DFT results

PBEsol gives tantalum molybdenum oxide (Ta2MoO8) in Cmm2, No. 35 (at 10 GPa) a conduction-band effective mass of 0.60 m0.
LDA+U+SOC gives ZnAlNO in Pmc21, No. 26 a conduction-band effective mass of 0.27 m0.
PBEsol predicts that Föppl-structure dilithium peroxide ((10-10) plane strained biaxially by -3%) has a conduction-band effective mass of 0.97 m0.
PBEsol predicts that magnesium cadmium mercury selenide (Mg3Cd2HgSe6) in P3m1, No. 156 has a conduction-band effective mass of 0.09 m0.
WC gives copper gallium vanadium sulfide (Cu2GaVS4) in I-4, No. 82 a conduction-band effective mass of 1.43 m0.
TASK predicts that barium calcium selenide (Ba2CaSe3) in P-3m1, No. 164 has a conduction-band effective mass of 0.42 m0.
GFN1-xTB (tight binding) gives zirconium trisulphide in Cmcm, No. 63 (remark: doubtful: it relaxed to a cell whose proportions differ from the given one's by over 8%) a conduction-band effective mass of 0.58 m0.
BLYP gives CaTaNO2 in Imma a conduction-band effective mass of 0.31 m0.
rVV10 gives Si2HCl5 in P21/c, No. 14 (+3.6% strain applied along the [001] axis) (remark: doubtful) a conduction-band effective mass of 1.95 m0.
PBEsol predicts that potassium lanthanum indium chloride (KLaIn2Cl6) in R3, No. 146 (remark: doubtful) has a conduction-band effective mass of 6.14 m0.
r2SCAN+D3(BJ)-ATM+SOC predicts that C10H8Cl2F2N2Pt in P-1, No. 2 has a conduction-band effective mass of 2.65 m0.
rVV10 predicts that C12H14N4O6Hg in P-1, No. 2 (in the unit cell of C12H14N4O6Zn) has a conduction-band effective mass of 1.91 m0.
mTASK predicts that W2Mo2Se3Te5 in Cm has a conduction-band effective mass of 0.60 m0.
GAM predicts that InSc3N4 in Imm2 has a conduction-band effective mass of 0.70 m0.
HSE06 predicts that Ag2POF5 in Imm2, No. 44 (in the unit cell of Ag2AsOF5) has a conduction-band effective mass of 0.62 m0.
PBEsol predicts that Pb4SSe2Te in R3m, No. 160 (remark: doubtful: the gap is so narrow that the bands may be inverted) has a conduction-band effective mass of 0.11 m0.